Computed values

formula	symmetry	functional	calculated density [g/cm3]	energy relative to competing phases [meV atom⁻¹]	energy of cohesion [eV atom⁻¹]	DOS(E_F) [per eV per atom]
PuRh3B2	P6/mmm	DFT (r2SCAN)	12.05	-65	6.02	0.43